Simulation summary

(111)-oriented bixbyite Sc2O3 with a clean surface, top Sc atom (originally bonded to 5 O) carrying 2 acac (the surface has 2 H on its O atoms), 1.67 nm² supercell by r²SCAN+rVV10 (remark: a state may be metastable) -> Bader charge of the Sc atom 2.08 e, total Bader charge of the ligands -1.56 e, outward displacement of the Sc atom 0.10 Å, length of the Sc atom's shortest bond to the surface 1.93 Å, number of the Sc atom's remaining bonds to the surface 4
ScF3(100) at its fivefold site, top Sc atom (originally bonded to 5 F) carrying 2 acac (the surface has 2 F fewer), 1.62 nm² cell by r²SCAN+rVV10 (remark: a state may be metastable; crowded by its periodic images) -> Bader charge of the Sc atom 2.26 e, total Bader charge of the ligands -1.32 e, outward displacement of the Sc atom 0.12 Å, length of the Sc atom's shortest bond to the surface 2.01 Å, number of the Sc atom's remaining bonds to the surface 4
beta-Si3N4, Sc-on-Si substitution (ScSi) by r2SCAN -> Bader charge of the Sc atom (defect charge -1) 1.91 e, Bader charge of the Sc atom (defect charge -2) 1.74 e
zircon-type ZrSiO4, Sc-on-Zr substitution (ScZr) by r2SCAN -> Bader charge of the Sc atom (defect charge +1) 2.18 e, Bader charge of the Sc atom (defect charge -1) 2.20 e
CuAu-ordered GaAlAs2 (P-4m2), Sc on Ga's site, an ordered alloy by r2SCAN -> Bader charge of the Sc atom (defect charge 0) 1.67 e
B-Ta2O5 (No. 15), Sc-on-Ta substitution (ScTa) by r2SCAN -> Bader charge of the Sc atom (defect charge 0) 2.13 e, Bader charge of the Sc atom (defect charge -1) 2.15 e, Bader charge of the Sc atom (defect charge -2) 2.14 e